First-principles data

- calcium gadolinium oxide (CaGd2O3) (I4/mmm, #139): DFT (r2SCAN) maximum on-site magnetic moment 6.96 μ_B, saturation magnetic polarisation Js 0.00 T, abs(P(EF)) 0.00 %, energy change from FM to the most stable non-FM ordering -49 meV per magnetic atom
- lithium niobium sulfide (Li3NbS4) (I-42m, #121): r2SCAN+rVV10 net spin moment 0.00 μB per atom
- sodium cobalt oxide (Na3Co7O14) (Cm, #8): r2SCAN+U+rVV10 maximum on-site magnetic moment 1.04 μ_B, saturation magnetic polarisation Js 0.00 T, energy change from FM to the most stable non-FM ordering -17 meV per magnetic atom
- lead scandium gallium oxide (PbSc11Ga4O24) (P1, #1): hybrid DFT (HSE06) average volume per atom 11.6 Å³/atom
- cesium cadmium oxide (Cs2Cd2O3) (C2/m, #12): G0W0 with spin-orbit coupling calculated band gap Eg 2.61 eV
- yttrium indium oxide (Y2In4O9) (P63cm, #185): DFT (r2SCAN) net spin moment 0.00 μB per atom
- calcium magnesium telluride (CaMgTe2) (P-3m1, #164): r2SCAN+rVV10 average volume per atom 29.0 Å³/atom
- sodium calcium orthosilicate(1 1 1) slab (P213, #198): DFT (r2SCAN) surface energy σ 0.66 J/m²
- strontium silver ruthenium oxide (SrAg3Ru4O12) (C2/m, #12): DFT (r2SCAN) maximum on-site magnetic moment 1.35 μ_B, saturation magnetic polarisation Js 0.04 T, abs(P(EF)) 59 %, energy change from FM to the most stable non-FM ordering -113 meV per magnetic atom
- zinc zirconium titanium nitride (Zn2ZrTiN4) (Pc, #7): hybrid DFT (HSE06) calculated minimum vertical gap between the valence and conduction bands 2.86 eV, calculated SOC-corrected band gap 2.73 eV, density 5.91 g cm⁻³, formation energy with respect to competing phases 37 meV atom⁻¹
- Pb7SnTe8 (Fm-3m): HSE06 with spin-orbit coupling calculated band gap Eg 0.00 eV
- TiTaFe4Al2H (Pmmm, #47): DFT (r2SCAN) density 8.31 g cm⁻³, cohesive energy per atom 4.78 eV per atom, total DOS at the Fermi energy 0.019 per eV per atom
- Sr20Ag33 (Immm): r2SCAN+rVV10 formation energy from the elements -0.24 eV per atom
- Zr3Ta2Sn3 intermetallic (P63/mcm, #193): DFT (r2SCAN) G-modulus 25 GPa, Young modulus 71 GPa
- copper aluminum sulfide (P-4m2, #115): DFT (r2SCAN) formation energy from the elements -0.96 eV per atom
- delafossite CuNbN2: DFT (r2SCAN) net spin moment 0.00 μB per atom
- tantalum nitride (Ta8N13) (C2/m, #12): DFT (r2SCAN) elongation of the Wulff shape 1.06, equilibrium morphology flatness 1.22, percentage area of the main crystallographic form in the equilibrium habit 48 %, weighted surface energy of the Wulff shape 1.21 J/m², E_f of a 5 nm nanoparticle -1.103 eV per atom, equilibrium crystal shape (ECS) sphericity Ψ 0.87
- LiPrSiO4(0 0 1) slab (I-4, #82): DFT (r2SCAN) surface energy σ 0.99 J/m²
- Ni2InO4 (Fd-3m): DFT (r2SCAN) calculated band gap Eg 0.00 eV
- Sr2ZrSnSi2O10 (P21/c, #14): HSE06, of the electrons alone, at long wavelengths birefringence δ 0.046, refr. index 1.782
- TiGe3O8 (P3121): hybrid DFT (HSE06) calculated minimum vertical gap between the valence and conduction bands 5.92 eV, calculated SOC-corrected band gap 5.90 eV, density 3.58 g cm⁻³, formation energy with respect to competing phases 30 meV atom⁻¹
- rhenium iridium gallium silicide (ReIrGa5Si) (C2/m, #12): DFT (r2SCAN) calculated band gap Eg 0.00 eV
- lanthanum chromium oxide (La6CrO12) (R-3, #148): DFT (r2SCAN) bulk modulus 128 GPa
- Li4Sc3Zr7Ir8Cu3Sn6Sb4 (Pm, #6): DFT (r2SCAN) G-modulus 70 GPa, Young modulus 179 GPa
- molybdic oxide (Pna21, #33): r2SCAN+U bulk modulus 38 GPa
- magnesium ditelluride (Pnnm, #58): HSEsol calculated minimum vertical gap between the valence and conduction bands 1.42 eV, calculated SOC-corrected band gap 1.39 eV, density 5.26 g cm⁻³, formation energy with respect to competing phases 47 meV atom⁻¹
- La2Se3 (Pnma), interstitial H: r2SCAN, against HSE06's band edges donor energy level below the bottom of the conduction band 0.45 eV, acceptor transition level relative to the valence band maximum 0.89 eV, deepest defect energy level (above the VBM or below the CBM, whichever is closer) 0.45 eV, H⁺ interstitial formation energy at the valence band edge 0.44 eV
- Cu3Au-type Pt3Sn, neutral vacancy on the Pt sublattice (V_Pt): r2SCAN with the RPA's correction Pt vacancy formation energy with RPA correction 0.97 eV
- magnesium tungsten molybdenum nitride (Mg2WMoN4) (P-6m2, #187): DFT (r2SCAN) density 8.26 g cm⁻³, formation energy with respect to competing phases 0 meV atom⁻¹, cohesive energy per atom 5.59 eV per atom
- magnesium beryllium sulfide (MgBe3S4) (P3m1, #156): hybrid DFT (HSE06) formation energy from the elements -1.18 eV per atom
- Be9Zn3As4Te6 (C222, #21), neutral vacancy on the Te sublattice (V_Te): hybrid DFT (HSE06) total magnetic moment difference (cell with one vacancy minus perfect cell) 0.00 μ_B
- Ag2SiTe3 (Imm2, #44), neutral vacancy on the Te sublattice (V_Te), Te-rich limit: r2SCAN+rVV10 formation enthalpy 1.27 eV